Computed values

DFT-HSE06 gives SrBaAl2 [Amm2] a calculated VBM–CBM gap of 0.00 eV.

PET-OMAD-S (machine-learned potential) predicts that TaAu5 intermetallic [C2/m] (pressure: 12 GPa) has a lowest ω_opt(Γ) (< 0 if imaginary) of 51.70 1/cm.

DFT-PBEsol predicts that Ba2LaO3F [P4/nmm] has a calculated VBM–CBM gap of 2.49 eV.

DFT-PBEsol gives ordered Li3Sb0.5As0.5 [P4/mmm] (1/1 SL) a conduction-band effective mass of 0.35 m_0.

DFT-PBEsol predicts that BaZnOTe [P6_3mc] has a C13 of 25.74 GPa, a C33 of 66.72 GPa, a C44 of 22.04 GPa, a Poisson's ratio from the Hill-averaged bulk and shear moduli of 0.291, a polycrystalline longitudinal elastic wave velocity vl of 3.714 km s⁻¹ and a transverse sound velocity vt of the polycrystalline aggregate of 2.017 km s⁻¹.

DFT-HSE06 gives Mg3VO4 [P2/c] (-2.4% biaxial strain in the (100) plane) (remark: doubtful: two programs disagree under PBEsol) a ΔE vs. the undeformed cell of 13.44 meV/atom.

r2SCAN+D3(BJ) gives the bismuth telluride Bi2Te5 [C2/m] a maximum zone-centre phonon frequency ω_max of the modelled cell of 154.7 1/cm.

DFT-HSE06 gives Pb3Si2Ge [Cm] a calculated VBM–CBM gap of 0.00 eV.

DFT (LDA) gives Rb3AlGa2Bi3H3 [R3] (remark: doubtful: the gap is so narrow that the bands may be inverted) a conduction-band effective mass of 0.02 m_0.

r2SCAN+D3(BJ) gives Mg2Cd2Te3S [Cm] a calculated VBM–CBM gap of 1.66 eV.

DFT-PBEsol gives Cd2HfSnO6 [R3] an average electronic part of the relative permittivity of 4.997 and a n_avg (long-wavelength limit, mean over directions) of 2.236.

GAM predicts that the copper mercury gallium selenide CuHg2GaSe4 [I-4] (sheared by +0.75% between the [110] and [001] axes) has a calculated VBM–CBM gap of 0.00 eV.

DFT-r2SCAN predicts that TaPt5 intermetallic [Cmmm] (pressure: 4 GPa) has an a-axis lattice constant of 3.914 Å, a lattice constant b of 11.78 Å, a c lattice constant of 3.988 Å, a ρ_calc of 20.88 g cm⁻³, a ⟨dNN⟩ of 2.728 Å and a minimum distance from Ta to its nearest neighbors of 2.708 Å.

HSE12s predicts that AuCu3 [Pmm2] (on the lattice of AuAg3) has a calculated VBM–CBM gap of 0.00 eV. Experimentally, unstrained AuCu3 (Fm-3m) has a band gap of 0 eV (a metal, no gap).

MS2 predicts that face-centered cubic Ir has an electronic density of states near the Fermi level (within about 0.2 eV) of 0.900 states/eV per atom and an average Fermi velocity of 7.957 10⁵ m/s.

optPBE-vdW predicts that NbSn [P213] has an average volume per atom of 20.6 Å³ per atom.